Calculated properties

Task: estimate the r2SCAN+SOC result for a neutral Sc antisite on the Ir site (Sc_Ir) in Sc2IrCu in No. 225 (simulation box of 32 atoms).
Answer: DOS within ~0.4 eV of EF 0.570 states/eV per atom

Task: estimate the optB88-vdW result for V4AuSiC2 in No. 187.
Answer: DOS within ~0.4 eV of EF 0.718 states/eV per atom

Q: What does HSE12 give for a Co dopant on an Ir site (Co_Ir) in Ca3Ir2Ge4 in No. 12 (1 in every 8 substituted)?
A: The DOS within ~0.4 eV of EF is 0.314 states/eV per atom.

Q: What does r²SCAN give for rock-salt GaAs?
A: The DOS within ~0.4 eV of EF is 0.494 states/eV per atom.

Task: estimate the HSE06 result for a Re dopant on a Pt site (Re_Pt) (4-fold site) in Pt2Si in No. 157 (1 in every 18 substituted).
Answer: DOS within ~0.4 eV of EF 0.229 states/eV per atom

Task: estimate the vdW-DF-cx result for a neutral Hf-site vacancy (V_Hf) in Hf3CrAl3Ge2 in No. 157 (simulation box of 27 atoms).
Answer: DOS within ~0.4 eV of EF 0.497 states/eV per atom, degree of spin polarisation around EF -22.21 %, total spin moment per cell 3.08 μB and largest local magnetic moment (spin contribution) 1.754 μB

Q: What does LDA give for a neutral Nb-on-Pb antisite in Pb2HfNbO6 in I4mm (30-atom cell)?
A: The DOS within ~0.4 eV of EF is 0.305 states/eV per atom.

Task: estimate the HSE06 result for a neutral Zr-on-Ti antisite in Zr3TiN4 in P-1 (32-atom cell).
Answer: DOS within ~0.4 eV of EF 0.311 states/eV per atom

Q: What does rVV10 give for a neutral Se-site vacancy (V_Se) (site 1 of 3) in PdNb2Se6 in No. 12 (simulation box of 45 atoms)?
A: The DOS within ~0.4 eV of EF is 0.315 states/eV per atom.

Q: What does HSE12s give for a Cd dopant on a Mn site (Cd_Mn) in CrMn2Si in No. 225 (1 in every 16 substituted)?
A: The DOS within ~0.4 eV of EF is 0.310 states/eV per atom.

Task: estimate the HSE12 result for Mn substituting for Fe in FeCo3PtNi3 in R-3m (1 in 4).
Answer: DOS within ~0.4 eV of EF 0.256 states/eV per atom, degree of spin polarisation around EF -37.52 %, total spin moment per cell 50.83 μB and largest local magnetic moment (spin contribution) 3.991 μB

Task: estimate the HSE06 result for TiNbGe in No. 129.
Answer: DOS within ~0.4 eV of EF 0.494 states/eV per atom